compound & space group & functional & lattice constant a [Å] & lattice constant b [Å] & lattice constant c [Å] & density [g/cm³] & mean distance to the nearest neighbour [Å] \\
\hline
Ca2CoO3 & Immm & r2SCAN & 3.289 & 3.660 & 12.18 & 4.238 & 2.028 \\